First-principles data

r2SCAN predicts that BaCdO2 in No. 62 has a density of 6.91 g/cm³, an energy above competing phases of -23 meV/atom and a cohesive energy of 4.24 eV/atom.
revTPSS gives Ta5Ga2Si in No. 140 a volume of 16 Å³ per atom.